Simulation summary

At the r2SCAN meta-GGA level, a (1 0 3)-oriented Cd₄OS₃ surface (space group I4̄2m) shows a surface energy per unit area of 0.7 J/m2. According to r2SCAN meta-GGA, the (1 1 1) surface of NaPd₄Zn₈ intermetallic (space group I4/mmm) has a surface energy per unit area of 1.1 J/m2.